Q: What does r2SCAN meta-GGA give for Sc8Ga2Sn (C2/m)?
A: The states at the Fermi level per eV per atom of its element (Sc 3d) is 0.98, the states at the Fermi level per eV per atom of its element (Ga 4s) is 0.014, the states at the Fermi level per eV per atom of its element (Ga 4p) is 0.29, the states at the Fermi level per eV per atom of its element (Sn 5s) is 0.010 and the states at the Fermi level per eV per atom of its element (Sn 5p) is 0.14.

Q: What does r2SCAN+SOC give for Bi3Sr5N (#140)?
A: The r2SCAN gap with the coupling is 0.68 eV.

Task: estimate the r2SCAN+rVV10 result for Ruddlesden-Popper ZrBa2S4.
Answer: electrons per atom (filled shells, Ba 5p) 6.0, band centre from the valence band top (filled shells, Ba 5p) -12.19 eV, electrons per atom (filled shells, Zr 4d) 2.7, electrons per atom (filled shells, S 3p) 5.1 and band centre from the valence band top (filled shells, S 3p) -1.75 eV

Task: estimate the r2SCAN+rVV10 result for Pd4SnTe5 (C2/m).
Answer: permittivity at 633 nm (ε1) -5.0 and permittivity at 633 nm (ε2) 21